First-principles data

a bilayer of MoSiGeN4 (N-Si-N-Mo-N-Ge-N from the bottom) in AbBcBbA AcCbCcA stacking, sites lettered from the bottom, anions in capitals; r2SCAN+rVV10 (remark: not checked against measurements); energy relative to AbBcBbA BaAcAaB stacking: 90.83 meV per unit cell; interlayer spacing between the facing atomic planes: 3.461 Å; electrostatic potential step (vacuum above minus below): -1045.5 mV
a bilayer of MoSiGeN4 (N-Si-N-Mo-N-Ge-N from the bottom) on MoSi2N4 in AbBcBbA AcCbCcA stacking, sites lettered from the bottom, anions in capitals, strained to a common lattice; HSE06-D3(BJ) on r2SCAN+rVV10 geometries (remark: not checked against measurements; sensitive to the layer spacing, which this method didn't relax); energy relative to AbBcBbA BaAcAaB stacking: 119.66 meV per unit cell